Simulation summary

| Formula | Symmetry | Case | Method | Remark | Result |
|---|---|---|---|---|---|
| VW2Si6 | I4/mmm | Mn atom occupying a vanadium lattice site (Mn_{V}), 1 in 4 | HSE06 hybrid DFT | - | substitution energy 1.97 eV |
| fcc palladium | - | - | r2SCAN meta-GGA | - | density of states within about 0.4 eV of the Fermi level 1.753 states/eV per atom |
| rhombohedral Al6C3N2 | R-3m | Bi at the Al position (next to 3 C), 1 in 18 | GAM | doubtful: the moment doesn't fit the electron count, so bands are partly filled on this k-mesh | net spin moment of the cell 0.520 μB; largest spin moment on one atom 0.008 μB |
| Ga2V2O7 | C2/m | (010) surface, 12.8 Å film | HSE06 hybrid DFT | doubtful | electron affinity 4.44 eV |
| BaMnN3 | Cmcm | (100) surface, 8.3 Å film | MACE-MPA-0 (machine-learned potential) | - | surface energy 0.80 J/m2 |
| Sc2AsS | R-3m | (11-20) surface, 3.7 Å film | DFT (PBEsol) | - | surface energy 1.20 J/m2 |
| KAuCl2 | P63/mmc | (11-20) surface, 5.0 Å film | HSE06 hybrid DFT | - | computed smallest direct gap 5.027 eV |
| InCu3Au4Sn4 | C2/m | - | PET-OMat-S (machine-learned potential) | without LO-TO splitting | highest zone-center phonon 174 cm-1 |
| MgPbSSe | P-6m2 | (11-20) surface, 10.0 Å film | DFT (PBEsol) | - | electron affinity 4.11 eV |
| NaLiCuF6 | P312 | (11-20) surface, 5.0 Å film | r²SCAN+D3(BJ)-ATM | - | magnetic moment 0.11 μB/atom |
| BaPdSn | P213 | - | SevenNet-0 (machine-learned potential) | - | longitudinal speed of sound in a polycrystal 2.657 km/s; transverse speed of sound in a polycrystal 0.846 km/s; elastic Debye temperature 90.91 K |
| Zr2Ir2NiCuAl2 | P-4m2 | Hf substituting for Zr, 25% Hf | revTPSS | - | density of states within about 0.4 eV of the Fermi level 0.626 states/eV per atom |
| silver aluminate | P63/mmc | vanadium atom occupying an Ag lattice site, 1 in 8 | r²SCAN+rVV10 | - | net spin moment of the cell 3.962 μB; largest spin moment on one atom 2.340 μB |
| In2TeS4 | I4/m | neutral S vacancy (V_{S}), 28-atom cell, from the pure elements | DFT (PBEsol) | - | formation energy 1.48 eV |
| HfSnS2Te2 | P2/m | - | r²SCAN+rVV10 | - | density of states within about 0.2 eV of the Fermi level 0.152 states/eV per atom |
| MgTiPdIn | P4mm | Cd atom occupying an In lattice site (Cd_{In}), 1 in 8 | optPBE-vdW | - | substitution energy 0.03 eV |